Relaxed structures from a DFT study of these cases:
- a 2-atom Pt cluster on bare InP(110)
- a single Pt adatom on bare InP(110)
- a 3-atom Pt cluster on bare InP(110)

They can include metastable forms and reference structures, such as a clean host or a free molecule. Learned potentials proposed many of the starting structures, and made any amorphous part.

A slab (In30P30Pt), relaxed in r2SCAN+rVV10 with the first 24 atoms held:
61
Lattice="12.4857 0 0 0 11.7716 0 0 0 27.3" pbc="T T F"
P 2.081 1.657 2.001
P 6.243 1.657 2.001
P 10.405 1.657 2.001
P 2.081 7.543 2.001
P 6.243 7.543 2.001
P 10.405 7.543 2.001
In 0 0.414 2.651
In 4.162 0.414 2.651
In 8.324 0.414 2.651
In 0 6.3 2.651
In 4.162 6.3 2.651
In 8.324 6.3 2.651
In 2.081 2.927 4.232
In 6.243 2.927 4.232
In 10.405 2.927 4.232
In 2.081 8.813 4.232
In 6.243 8.813 4.232
In 10.405 8.813 4.232
P 0 4.406 4.312
P 4.162 4.406 4.312
P 8.324 4.406 4.312
P 0 10.292 4.312
P 4.162 10.292 4.312
P 8.324 10.292 4.312
In 0.04 0.077 6.349
P 10.428 7.254 6.287
In 4.162 0.027 6.39
In 8.33 0.081 6.391
P 6.235 1.541 6.407
P 10.422 1.548 6.414
P 2.1 1.569 6.409
In 0.062 5.818 6.428
In 4.156 5.843 6.415
In 8.272 5.845 6.425
P 2.094 7.371 6.382
P 6.216 7.352 6.362
In 10.562 8.91 8.127
P 8.267 10.159 8.345
P 4.163 10.298 8.446
P 0.098 10.354 8.406
P 4.16 4.379 8.519
P 8.301 4.445 8.547
In 6.167 8.732 8.522
In 2.112 8.805 8.518
In 6.268 2.887 8.63
In 10.375 2.944 8.606
In 2.043 2.955 8.615
P 12.441 4.471 8.589
In 8.405 0.137 10.236
In 4.187 0.384 10.153
In 12.469 0.41 10.154
In 4.025 6.291 10.16
In 12.311 6.483 10.18
In 8.197 6.308 10.284
Pt 9.216 9.128 10.296
P 6.33 1.51 10.788
P 2.091 1.614 10.799
P 10.38 1.611 10.787
P 1.988 7.617 10.777
P 6.085 7.562 10.801
P 10.222 7.375 11.325

A slab (In30P30Pt), relaxed in r2SCAN+rVV10 with the first 24 atoms held:
61
Lattice="12.4857 0 0 0 11.7716 0 0 0 27.3" pbc="T T F"
P 2.081 1.657 2.001
P 6.243 1.657 2.001
P 10.405 1.657 2.001
P 2.081 7.543 2.001
P 6.243 7.543 2.001
P 10.405 7.543 2.001
In 0 0.414 2.651
In 4.162 0.414 2.651
In 8.324 0.414 2.651
In 0 6.3 2.651
In 4.162 6.3 2.651
In 8.324 6.3 2.651
In 2.081 2.927 4.232
In 6.243 2.927 4.232
In 10.405 2.927 4.232
In 2.081 8.813 4.232
In 6.243 8.813 4.232
In 10.405 8.813 4.232
P 0 4.406 4.312
P 4.162 4.406 4.312
P 8.324 4.406 4.312
P 0 10.292 4.312
P 4.162 10.292 4.312
P 8.324 10.292 4.312
In 8.286 0.079 6.348
P 10.385 7.253 6.286
In 4.163 0.029 6.39
In 12.483 0.082 6.39
P 2.091 1.543 6.41
P 10.39 1.548 6.415
P 6.226 1.569 6.41
In 0.056 5.844 6.427
In 4.17 5.842 6.416
In 8.263 5.819 6.428
P 2.111 7.351 6.361
P 6.232 7.37 6.381
In 10.26 8.925 8.112
P 0.064 10.16 8.345
P 4.164 10.297 8.444
P 8.23 10.354 8.403
P 4.162 4.375 8.518
In 2.163 8.729 8.522
In 6.216 8.804 8.517
In 2.05 2.886 8.636
In 10.433 2.947 8.606
In 6.281 2.958 8.615
P 0.022 4.449 8.552
P 8.369 4.474 8.59
In 12.396 0.132 10.242
In 4.132 0.384 10.151
In 8.337 0.411 10.152
In 4.3 6.288 10.157
In 8.502 6.484 10.189
In 0.122 6.319 10.289
Pt 11.587 9.127 10.301
P 1.988 1.505 10.792
P 6.229 1.613 10.796
P 10.426 1.611 10.786
P 2.243 7.561 10.8
P 6.335 7.617 10.775
P 10.585 7.378 11.343

A slab (In30P30Pt), relaxed in PBEsol with the first 24 atoms held:
61
Lattice="12.4857 0 0 0 11.7716 0 0 0 27.3" pbc="T T F"
P 2.081 1.657 2.001
P 6.243 1.657 2.001
P 10.405 1.657 2.001
P 2.081 7.543 2.001
P 6.243 7.543 2.001
P 10.405 7.543 2.001
In 0 0.414 2.651
In 4.162 0.414 2.651
In 8.324 0.414 2.651
In 0 6.3 2.651
In 4.162 6.3 2.651
In 8.324 6.3 2.651
In 2.081 2.927 4.232
In 6.243 2.927 4.232
In 10.405 2.927 4.232
In 2.081 8.813 4.232
In 6.243 8.813 4.232
In 10.405 8.813 4.232
P 0 4.406 4.312
P 4.162 4.406 4.312
P 8.324 4.406 4.312
P 0 10.292 4.312
P 4.162 10.292 4.312
P 8.324 10.292 4.312
In 8.287 0.08 6.342
P 10.383 7.248 6.275
In 4.166 0.038 6.38
In 12.483 0.095 6.377
P 2.095 1.546 6.401
P 6.229 1.573 6.407
P 10.387 1.551 6.407
In 0.055 5.85 6.416
In 4.172 5.848 6.406
In 8.261 5.824 6.419
P 2.113 7.35 6.351
P 6.232 7.374 6.376
In 10.231 8.901 8.114
P 0.05 10.14 8.302
P 4.155 10.303 8.429
P 8.22 10.353 8.396
P 0.021 4.442 8.53
P 4.161 4.38 8.504
In 2.159 8.733 8.499
In 6.203 8.812 8.504
In 2.053 2.89 8.616
In 10.43 2.949 8.59
In 6.281 2.969 8.601
P 8.371 4.479 8.578
In 4.128 0.405 10.114
In 8.335 0.432 10.116
In 4.291 6.306 10.124
In 8.495 6.522 10.13
In 12.398 0.134 10.191
In 0.129 6.321 10.243
Pt 11.63 9.141 10.262
P 1.98 1.512 10.767
P 6.228 1.625 10.777
P 10.431 1.612 10.764
P 2.23 7.577 10.78
P 6.326 7.627 10.761
P 10.595 7.408 11.275

A slab (In30P30Pt), relaxed in rev-vdW-DF2 with the first 24 atoms held:
61
Lattice="12.4857 0 0 0 11.7716 0 0 0 27.3" pbc="T T F"
P 2.081 1.657 2.001
P 6.243 1.657 2.001
P 10.405 1.657 2.001
P 2.081 7.543 2.001
P 6.243 7.543 2.001
P 10.405 7.543 2.001
In 0 0.414 2.651
In 4.162 0.414 2.651
In 8.324 0.414 2.651
In 0 6.3 2.651
In 4.162 6.3 2.651
In 8.324 6.3 2.651
In 2.081 2.927 4.232
In 6.243 2.927 4.232
In 10.405 2.927 4.232
In 2.081 8.813 4.232
In 6.243 8.813 4.232
In 10.405 8.813 4.232
P 0 4.406 4.312
P 4.162 4.406 4.312
P 8.324 4.406 4.312
P 0 10.292 4.312
P 4.162 10.292 4.312
P 8.324 10.292 4.312
P 10.387 7.251 6.307
In 4.163 0.025 6.42
In 8.284 0.075 6.377
In 12.482 0.078 6.421
P 2.091 1.554 6.442
P 6.224 1.582 6.442
P 10.389 1.558 6.446
In 4.171 5.836 6.446
P 2.112 7.36 6.391
P 6.232 7.38 6.412
In 0.06 5.833 6.459
In 8.26 5.81 6.459
In 10.253 8.905 8.168
P 0.056 10.159 8.408
P 4.157 10.304 8.5
P 8.226 10.362 8.459
P 4.16 4.381 8.574
P 0.021 4.451 8.61
P 8.369 4.481 8.648
In 2.157 8.711 8.586
In 6.211 8.792 8.58
In 2.05 2.869 8.704
In 6.28 2.945 8.682
In 10.431 2.931 8.671
In 4.128 0.375 10.257
In 8.338 0.405 10.257
In 4.3 6.283 10.26
In 8.507 6.494 10.283
In 12.391 0.121 10.354
In 0.127 6.296 10.405
Pt 11.567 9.12 10.393
P 1.982 1.53 10.912
P 6.227 1.638 10.912
P 10.426 1.641 10.904
P 2.239 7.59 10.912
P 6.334 7.651 10.887
P 10.596 7.381 11.492

A slab (In30P30Pt), relaxed in r2SCAN+rVV10 with the first 24 atoms held:
61
Lattice="12.4857 0 0 0 11.7716 0 0 0 27.3" pbc="T T F"
P 2.081 1.657 2.001
P 6.243 1.657 2.001
P 10.405 1.657 2.001
P 2.081 7.543 2.001
P 6.243 7.543 2.001
P 10.405 7.543 2.001
In 0 0.414 2.651
In 4.162 0.414 2.651
In 8.324 0.414 2.651
In 0 6.3 2.651
In 4.162 6.3 2.651
In 8.324 6.3 2.651
In 2.081 2.927 4.232
In 6.243 2.927 4.232
In 10.405 2.927 4.232
In 2.081 8.813 4.232
In 6.243 8.813 4.232
In 10.405 8.813 4.232
P 0 4.406 4.312
P 4.162 4.406 4.312
P 8.324 4.406 4.312
P 0 10.292 4.312
P 4.162 10.292 4.312
P 8.324 10.292 4.312
P 6.244 1.45 6.362
P 2.062 1.503 6.398
P 10.425 1.503 6.398
In 0.001 5.939 6.368
In 4.17 5.91 6.38
In 8.317 5.91 6.38
P 2.095 7.402 6.368
P 6.244 7.424 6.412
P 10.392 7.402 6.368
In 0 11.735 6.42
In 4.137 11.755 6.411
In 8.35 11.755 6.411
P 4.191 4.387 8.432
P 8.296 4.387 8.432
In 6.243 2.889 8.474
In 2.038 3.016 8.491
In 10.449 3.016 8.491
P 0.001 4.577 8.504
P 0.001 10.198 8.494
P 4.109 10.29 8.519
P 8.379 10.29 8.519
In 2.078 8.674 8.609
In 10.41 8.673 8.611
In 6.244 8.874 8.565
In 0.001 0.374 10.062
In 4.165 0.472 10.118
In 8.323 0.471 10.117
In 4.291 6.252 10.121
In 8.196 6.252 10.122
Pt 0.001 6.136 10.158
P 2.014 7.072 10.608
P 10.473 7.071 10.61
P 2.029 1.7 10.727
P 10.458 1.701 10.727
P 6.244 1.715 10.77
P 6.244 7.608 10.813
In 0 3.958 11.836

A slab (In30P30Pt), relaxed in PBEsol with the first 24 atoms held:
61
Lattice="12.4857 0 0 0 11.7716 0 0 0 27.3" pbc="T T F"
P 2.081 1.657 2.001
P 6.243 1.657 2.001
P 10.405 1.657 2.001
P 2.081 7.543 2.001
P 6.243 7.543 2.001
P 10.405 7.543 2.001
In 0 0.414 2.651
In 4.162 0.414 2.651
In 8.324 0.414 2.651
In 0 6.3 2.651
In 4.162 6.3 2.651
In 8.324 6.3 2.651
In 2.081 2.927 4.232
In 6.243 2.927 4.232
In 10.405 2.927 4.232
In 2.081 8.813 4.232
In 6.243 8.813 4.232
In 10.405 8.813 4.232
P 0 4.406 4.312
P 4.162 4.406 4.312
P 8.324 4.406 4.312
P 0 10.292 4.312
P 4.162 10.292 4.312
P 8.324 10.292 4.312
P 2.062 1.503 6.387
P 6.243 1.456 6.357
P 10.423 1.503 6.387
In 4.169 5.918 6.373
In 8.317 5.918 6.373
In 0 5.953 6.35
P 2.095 7.407 6.364
P 6.243 7.428 6.407
P 10.391 7.407 6.364
In 0 11.741 6.411
In 4.139 11.761 6.403
In 8.347 11.761 6.403
P 4.187 4.396 8.423
P 8.299 4.396 8.423
In 6.243 2.901 8.46
In 2.039 3.019 8.47
In 10.447 3.019 8.47
P 0 4.58 8.476
P 0 10.202 8.48
P 4.103 10.291 8.505
P 8.383 10.291 8.505
In 2.074 8.677 8.603
In 10.412 8.676 8.603
In 6.243 8.884 8.554
In 0 0.395 10.023
In 4.165 0.493 10.075
In 8.321 0.492 10.075
Pt 0 6.125 10.141
In 4.292 6.278 10.091
In 8.194 6.278 10.091
P 2.001 7.064 10.591
P 10.485 7.064 10.592
P 2.025 1.716 10.709
P 6.243 1.727 10.75
P 10.46 1.715 10.709
P 6.243 7.624 10.801
In -0.001 3.877 11.706

A slab (In30P30Pt), relaxed in rev-vdW-DF2 with the first 24 atoms held:
61
Lattice="12.4857 0 0 0 11.7716 0 0 0 27.3" pbc="T T F"
P 2.081 1.657 2.001
P 6.243 1.657 2.001
P 10.405 1.657 2.001
P 2.081 7.543 2.001
P 6.243 7.543 2.001
P 10.405 7.543 2.001
In 0 0.414 2.651
In 4.162 0.414 2.651
In 8.324 0.414 2.651
In 0 6.3 2.651
In 4.162 6.3 2.651
In 8.324 6.3 2.651
In 2.081 2.927 4.232
In 6.243 2.927 4.232
In 10.405 2.927 4.232
In 2.081 8.813 4.232
In 6.243 8.813 4.232
In 10.405 8.813 4.232
P 0 4.406 4.312
P 4.162 4.406 4.312
P 8.324 4.406 4.312
P 0 10.292 4.312
P 4.162 10.292 4.312
P 8.324 10.292 4.312
P 2.06 1.514 6.426
P 6.243 1.461 6.391
P 10.426 1.514 6.426
In 0 5.93 6.401
In 4.168 5.904 6.412
In 8.318 5.904 6.412
P 2.094 7.412 6.401
P 6.243 7.431 6.44
P 10.393 7.412 6.401
In 0 11.73 6.449
In 4.136 11.752 6.44
In 8.35 11.752 6.439
In 6.243 2.873 8.537
P 4.189 4.394 8.491
P 8.297 4.394 8.491
P 0 10.196 8.544
In 2.037 2.998 8.559
In 10.449 2.998 8.559
P 0 4.585 8.574
In 6.243 8.864 8.624
P 4.106 10.295 8.569
P 8.38 10.295 8.569
In 2.08 8.658 8.678
In 10.406 8.657 8.679
In 0 0.361 10.158
In 4.169 0.46 10.22
In 8.317 0.459 10.22
In 4.301 6.247 10.225
In 8.185 6.247 10.225
Pt 0 6.137 10.254
P 2.01 7.084 10.724
P 10.476 7.084 10.725
P 2.029 1.714 10.838
P 10.458 1.714 10.837
P 6.243 1.743 10.882
P 6.243 7.647 10.926
In -0.001 3.967 11.984

A slab (In30P30Pt2), relaxed in r2SCAN+rVV10 with the first 24 atoms held:
62
Lattice="12.4857 0 0 0 11.7716 0 0 0 27.3" pbc="T T F"
P 2.081 1.657 2.001
P 6.243 1.657 2.001
P 10.405 1.657 2.001
P 2.081 7.543 2.001
P 6.243 7.543 2.001
P 10.405 7.543 2.001
In 0 0.414 2.651
In 4.162 0.414 2.651
In 8.324 0.414 2.651
In 0 6.3 2.651
In 4.162 6.3 2.651
In 8.324 6.3 2.651
In 2.081 2.927 4.232
In 6.243 2.927 4.232
In 10.405 2.927 4.232
In 2.081 8.813 4.232
In 6.243 8.813 4.232
In 10.405 8.813 4.232
P 0 4.406 4.312
P 4.162 4.406 4.312
P 8.324 4.406 4.312
P 0 10.292 4.312
P 4.162 10.292 4.312
P 8.324 10.292 4.312
P 2.08 1.343 6.226
In 4.175 6.052 6.279
P 6.263 1.47 6.364
P 10.383 1.523 6.403
In 8.337 5.897 6.407
P 2.029 7.42 6.404
P 10.425 7.404 6.443
P 6.288 7.452 6.4
In 4.219 11.718 6.431
In 8.342 11.741 6.413
In 12.396 11.73 6.438
In 0.002 5.837 6.479
In 2.341 3.094 7.925
P 4.331 4.579 8.348
In 6.351 2.876 8.485
P 8.353 4.418 8.497
P 4.099 10.275 8.514
P 8.264 10.326 8.534
In 10.395 2.884 8.607
P 0.049 4.279 8.64
In 1.994 8.832 8.58
In 6.202 8.815 8.608
In 10.38 8.856 8.623
P 12.443 10.387 8.587
Pt 4.198 2.84 10.012
In 8.131 0.535 10.134
In 4.075 6.304 10.166
In 8.271 6.306 10.177
In 12.46 6.271 10.186
Pt 1.366 2.921 10.278
In 3.944 0.168 10.411
In 12.418 0.478 10.388
P 10.235 1.689 10.846
P 6.184 7.529 10.824
P 10.37 7.52 10.817
P 2.022 7.571 10.815
P 5.99 1.614 11.001
P 2.006 1.229 11.669

A slab (In30P30Pt2), relaxed in r2SCAN+rVV10 with the first 24 atoms held:
62
Lattice="12.4857 0 0 0 11.7716 0 0 0 27.3" pbc="T T F"
P 2.081 1.657 2.001
P 6.243 1.657 2.001
P 10.405 1.657 2.001
P 2.081 7.543 2.001
P 6.243 7.543 2.001
P 10.405 7.543 2.001
In 0 0.414 2.651
In 4.162 0.414 2.651
In 8.324 0.414 2.651
In 0 6.3 2.651
In 4.162 6.3 2.651
In 8.324 6.3 2.651
In 2.081 2.927 4.232
In 6.243 2.927 4.232
In 10.405 2.927 4.232
In 2.081 8.813 4.232
In 6.243 8.813 4.232
In 10.405 8.813 4.232
P 0 4.406 4.312
P 4.162 4.406 4.312
P 8.324 4.406 4.312
P 0 10.292 4.312
P 4.162 10.292 4.312
P 8.324 10.292 4.312
In 4.199 0.182 6.297
P 2.082 7.216 6.251
In 8.332 0.012 6.41
In 12.469 0.103 6.37
P 2.07 1.578 6.427
P 6.296 1.59 6.416
P 10.391 1.57 6.431
In 4.225 5.821 6.427
In 8.32 5.811 6.432
In 12.422 5.816 6.441
P 6.269 7.341 6.376
P 10.371 7.335 6.363
In 2.128 9.045 7.903
P 4.317 10.291 8.226
P 12.335 10.204 8.325
P 8.33 4.36 8.547
In 6.293 8.707 8.548
In 10.285 8.72 8.519
P 8.29 10.285 8.473
P 4.14 4.433 8.565
P 0.029 4.509 8.629
In 2.059 2.931 8.657
In 6.214 2.904 8.668
In 10.462 2.927 8.672
In 0.047 0.165 10.237
In 4.122 0.168 10.208
In 8.329 0.378 10.182
In 8.328 6.237 10.242
In 4.152 6.358 10.222
In 0.049 6.543 10.226
Pt 3.629 9.102 10.194
Pt 0.89 9.199 10.239
P 2.087 1.537 10.781
P 6.189 1.521 10.813
P 10.468 1.524 10.811
P 10.341 7.598 10.831
P 6.263 7.545 10.853
P 2.19 7.635 11.41

A slab (In30P30Pt2), relaxed in r2SCAN+rVV10 with the first 24 atoms held:
62
Lattice="12.4857 0 0 0 11.7716 0 0 0 27.3" pbc="T T F"
P 2.081 1.657 2.001
P 6.243 1.657 2.001
P 10.405 1.657 2.001
P 2.081 7.543 2.001
P 6.243 7.543 2.001
P 10.405 7.543 2.001
In 0 0.414 2.651
In 4.162 0.414 2.651
In 8.324 0.414 2.651
In 0 6.3 2.651
In 4.162 6.3 2.651
In 8.324 6.3 2.651
In 2.081 2.927 4.232
In 6.243 2.927 4.232
In 10.405 2.927 4.232
In 2.081 8.813 4.232
In 6.243 8.813 4.232
In 10.405 8.813 4.232
P 0 4.406 4.312
P 4.162 4.406 4.312
P 8.324 4.406 4.312
P 0 10.292 4.312
P 4.162 10.292 4.312
P 8.324 10.292 4.312
P 6.255 1.304 6.221
In 12.482 0.01 6.381
P 2.056 1.494 6.363
P 10.413 1.53 6.417
In 4.182 5.934 6.409
In 8.336 5.928 6.407
In 12.482 5.91 6.396
P 2.084 7.407 6.411
P 6.253 7.431 6.422
P 10.412 7.431 6.412
In 4.083 11.723 6.423
In 8.415 11.711 6.417
In 6.461 2.963 8.02
P 4.098 4.217 8.341
In 1.968 2.85 8.541
P 12.427 4.415 8.471
P 8.35 4.525 8.518
In 10.461 8.919 8.525
P 0.081 10.319 8.465
In 10.333 2.932 8.605
In 2.167 8.8 8.595
In 6.251 8.817 8.615
P 8.319 10.347 8.568
P 4.187 10.358 8.553
Pt 6.763 5.47 9.932
In 0.137 6.273 10.136
In 12.361 0.4 10.163
In 8.168 0.554 10.2
Pt 5.196 3.175 10.246
In 4.041 0.464 10.279
In 4.165 5.981 10.257
In 8.63 6.997 10.723
P 1.916 1.685 10.818
P 10.321 1.684 10.832
P 2.235 7.456 10.81
P 6.168 7.648 10.915
P 10.854 7.911 10.889
P 6.093 1.418 11.369

A slab (In30P30Pt2), relaxed in r2SCAN+rVV10 with the first 24 atoms held:
62
Lattice="12.4857 0 0 0 11.7716 0 0 0 27.3" pbc="T T F"
P 2.081 1.657 2.001
P 6.243 1.657 2.001
P 10.405 1.657 2.001
P 2.081 7.543 2.001
P 6.243 7.543 2.001
P 10.405 7.543 2.001
In 0 0.414 2.651
In 4.162 0.414 2.651
In 8.324 0.414 2.651
In 0 6.3 2.651
In 4.162 6.3 2.651
In 8.324 6.3 2.651
In 2.081 2.927 4.232
In 6.243 2.927 4.232
In 10.405 2.927 4.232
In 2.081 8.813 4.232
In 6.243 8.813 4.232
In 10.405 8.813 4.232
P 0 4.406 4.312
P 4.162 4.406 4.312
P 8.324 4.406 4.312
P 0 10.292 4.312
P 4.162 10.292 4.312
P 8.324 10.292 4.312
In 8.351 0.118 6.345
In 12.435 0.122 6.313
P 6.269 7.189 6.276
P 2.067 7.31 6.339
P 10.42 7.287 6.342
In 4.176 0.14 6.35
P 2.058 1.567 6.435
P 6.256 1.609 6.437
P 10.396 1.648 6.446
In 8.387 5.763 6.446
In 0.024 5.777 6.475
In 4.102 5.779 6.476
In 6.421 8.894 8.062
P 4.221 10.168 8.2
P 12.363 10.261 8.199
In 2.008 8.906 8.325
In 10.359 8.771 8.404
P 8.401 10.372 8.376
P 8.32 4.463 8.648
In 6.207 2.995 8.659
In 10.456 2.966 8.727
P 0.097 4.424 8.697
P 4.051 4.423 8.669
In 2.102 2.665 8.812
In 8.362 0.4 10.161
In 8.132 6.503 10.199
In 12.348 6.511 10.194
Pt 5.051 9.101 10.25
In 4.455 0.004 10.288
In 3.973 6.434 10.294
In 12.42 11.721 10.254
P 10.507 1.488 10.841
P 6.282 1.613 10.816
P 10.252 7.751 10.75
P 1.926 7.903 10.762
Pt 2.18 10.281 10.793
P 2.177 1.043 10.948
P 6.043 7.401 11.361

A slab (In30P30Pt2), relaxed in r2SCAN+rVV10 with the first 24 atoms held:
62
Lattice="12.4857 0 0 0 11.7716 0 0 0 27.3" pbc="T T F"
P 2.081 1.657 2.001
P 6.243 1.657 2.001
P 10.405 1.657 2.001
P 2.081 7.543 2.001
P 6.243 7.543 2.001
P 10.405 7.543 2.001
In 0 0.414 2.651
In 4.162 0.414 2.651
In 8.324 0.414 2.651
In 0 6.3 2.651
In 4.162 6.3 2.651
In 8.324 6.3 2.651
In 2.081 2.927 4.232
In 6.243 2.927 4.232
In 10.405 2.927 4.232
In 2.081 8.813 4.232
In 6.243 8.813 4.232
In 10.405 8.813 4.232
P 0 4.406 4.312
P 4.162 4.406 4.312
P 8.324 4.406 4.312
P 0 10.292 4.312
P 4.162 10.292 4.312
P 8.324 10.292 4.312
In 4.177 0.009 6.396
In 8.361 0.006 6.387
P 2.06 1.49 6.378
P 6.264 1.486 6.39
P 10.417 1.525 6.399
In 4.157 5.897 6.397
In 8.316 5.885 6.397
In 12.46 5.883 6.42
P 2.07 7.377 6.371
P 6.243 7.397 6.409
P 10.39 7.383 6.368
In 12.462 11.757 6.398
P 4.209 4.335 8.391
In 1.993 2.943 8.478
P 8.255 4.38 8.473
In 2.101 8.764 8.529
In 6.329 8.887 8.509
P 0.012 10.244 8.461
P 4.181 10.281 8.474
P 8.442 10.292 8.464
In 6.235 2.842 8.583
In 10.376 2.957 8.555
P 12.372 4.526 8.571
In 10.472 8.68 8.592
Pt 2.744 5.41 9.736
In 4.183 0.41 10.124
In 8.335 0.386 10.146
In 12.411 0.365 10.095
In 8.492 6.249 10.136
Pt 0.21 6.158 10.161
P 2.03 1.592 10.701
P 10.719 7.192 10.665
P 2.056 7.463 10.745
P 6.254 1.618 10.837
P 10.398 1.663 10.796
In 4.566 6.859 10.788
P 6.73 7.91 10.898
In 1.071 4.184 11.935

A slab (In30P30Pt2), relaxed in PBEsol with the first 24 atoms held:
62
Lattice="12.4857 0 0 0 11.7716 0 0 0 27.3" pbc="T T F"
P 2.081 1.657 2.001
P 6.243 1.657 2.001
P 10.405 1.657 2.001
P 2.081 7.543 2.001
P 6.243 7.543 2.001
P 10.405 7.543 2.001
In 0 0.414 2.651
In 4.162 0.414 2.651
In 8.324 0.414 2.651
In 0 6.3 2.651
In 4.162 6.3 2.651
In 8.324 6.3 2.651
In 2.081 2.927 4.232
In 6.243 2.927 4.232
In 10.405 2.927 4.232
In 2.081 8.813 4.232
In 6.243 8.813 4.232
In 10.405 8.813 4.232
P 0 4.406 4.312
P 4.162 4.406 4.312
P 8.324 4.406 4.312
P 0 10.292 4.312
P 4.162 10.292 4.312
P 8.324 10.292 4.312
In 4.178 0.013 6.39
In 8.355 0.012 6.38
P 2.061 1.491 6.371
P 6.261 1.493 6.387
P 10.415 1.522 6.389
In 4.158 5.907 6.384
In 8.319 5.891 6.389
In 12.464 5.892 6.405
P 2.071 7.38 6.363
P 6.247 7.399 6.4
P 10.392 7.386 6.362
In 12.462 11.761 6.391
P 4.212 4.353 8.381
P 0.012 10.237 8.444
In 2.007 2.933 8.47
In 10.385 2.959 8.53
P 8.264 4.38 8.457
In 2.095 8.751 8.526
In 6.326 8.891 8.494
P 4.174 10.273 8.458
P 8.44 10.293 8.451
In 6.237 2.853 8.573
P 12.384 4.53 8.55
In 10.466 8.684 8.58
Pt 2.699 5.386 9.708
In 4.199 0.414 10.087
In 8.345 0.408 10.107
In 12.419 0.372 10.056
Pt 0.177 6.154 10.148
In 8.484 6.27 10.094
P 2.039 1.586 10.691
In 4.559 6.833 10.711
P 10.71 7.205 10.654
P 2.038 7.426 10.726
P 6.262 1.625 10.819
P 10.414 1.675 10.772
P 6.713 7.902 10.871
In 0.973 4.105 11.841

A slab (In30P30Pt2), relaxed in rev-vdW-DF2 with the first 24 atoms held:
62
Lattice="12.4857 0 0 0 11.7716 0 0 0 27.3" pbc="T T F"
P 2.081 1.657 2.001
P 6.243 1.657 2.001
P 10.405 1.657 2.001
P 2.081 7.543 2.001
P 6.243 7.543 2.001
P 10.405 7.543 2.001
In 0 0.414 2.651
In 4.162 0.414 2.651
In 8.324 0.414 2.651
In 0 6.3 2.651
In 4.162 6.3 2.651
In 8.324 6.3 2.651
In 2.081 2.927 4.232
In 6.243 2.927 4.232
In 10.405 2.927 4.232
In 2.081 8.813 4.232
In 6.243 8.813 4.232
In 10.405 8.813 4.232
P 0 4.406 4.312
P 4.162 4.406 4.312
P 8.324 4.406 4.312
P 0 10.292 4.312
P 4.162 10.292 4.312
P 8.324 10.292 4.312
In 4.173 0.001 6.431
In 8.355 -0.001 6.418
P 2.061 1.507 6.414
P 6.26 1.497 6.422
P 10.417 1.524 6.422
In 4.157 5.894 6.421
In 8.32 5.879 6.428
In 12.464 5.874 6.449
P 2.07 7.387 6.402
P 6.246 7.407 6.436
P 10.393 7.393 6.399
In 12.468 11.75 6.43
P 4.217 4.353 8.444
P 8.262 4.382 8.528
P 0.019 10.233 8.509
P 4.17 10.279 8.533
P 8.441 10.301 8.523
In 6.236 2.827 8.649
In 2.004 2.929 8.56
In 10.385 2.936 8.602
P 12.376 4.533 8.63
In 2.103 8.716 8.619
In 6.323 8.875 8.573
In 10.466 8.668 8.655
Pt 2.749 5.416 9.817
In 12.429 0.339 10.188
In 4.192 0.396 10.232
In 8.511 6.247 10.23
In 8.343 0.385 10.251
Pt 0.206 6.154 10.262
P 2.035 1.61 10.823
P 10.733 7.238 10.79
P 10.422 1.685 10.899
In 4.608 6.81 10.908
P 2.052 7.447 10.886
P 6.26 1.647 10.953
P 6.751 7.947 11
In 0.744 4.118 12.079

A slab (In30P30Pt3), relaxed in r2SCAN+rVV10 with the first 24 atoms held:
63
Lattice="12.4857 0 0 0 11.7716 0 0 0 27.3" pbc="T T F"
P 2.081 1.657 2.001
P 6.243 1.657 2.001
P 10.405 1.657 2.001
P 2.081 7.543 2.001
P 6.243 7.543 2.001
P 10.405 7.543 2.001
In 0 0.414 2.651
In 4.162 0.414 2.651
In 8.324 0.414 2.651
In 0 6.3 2.651
In 4.162 6.3 2.651
In 8.324 6.3 2.651
In 2.081 2.927 4.232
In 6.243 2.927 4.232
In 10.405 2.927 4.232
In 2.081 8.813 4.232
In 6.243 8.813 4.232
In 10.405 8.813 4.232
P 0 4.406 4.312
P 4.162 4.406 4.312
P 8.324 4.406 4.312
P 0 10.292 4.312
P 4.162 10.292 4.312
P 8.324 10.292 4.312
In 12.429 0.106 6.304
P 2.081 1.497 6.347
P 10.41 7.306 6.323
In 4.174 0.047 6.391
In 8.286 0.005 6.405
P 10.338 1.542 6.395
P 6.244 1.563 6.423
In 0.017 5.826 6.436
In 4.196 5.828 6.447
In 8.319 5.861 6.411
P 2.11 7.335 6.394
P 6.242 7.385 6.418
P 12.35 10.292 8.206
In 10.361 8.755 8.406
In 2 8.947 8.368
P 0.075 4.249 8.472
P 8.446 4.439 8.544
P 8.28 10.254 8.471
P 4.16 10.424 8.524
In 2.157 2.718 8.594
In 10.479 2.8 8.649
In 6.311 3.041 8.566
P 4.137 4.415 8.587
In 6.156 8.813 8.579
In 8.477 0.342 10.155
In 0.149 6.06 10.206
In 8.21 6.316 10.234
In 3.956 6.418 10.21
In 4.537 0.584 10.335
In 12.343 11.472 10.449
P 10.467 7.467 10.639
Pt 2.553 10.598 10.56
P 2.126 1.286 10.749
P 6.56 1.821 10.834
P 6.142 7.589 10.839
Pt 1.866 7.871 10.825
P 10.571 1.48 10.865
Pt 11.939 8.998 11.621
P 1.494 9.648 12.282
